Si: silicon with 2 Si removed, in charge state −1, structure 7d6bc2 was studied in PBEsol, where its energy relative to the starting structure equals -0.84 eV.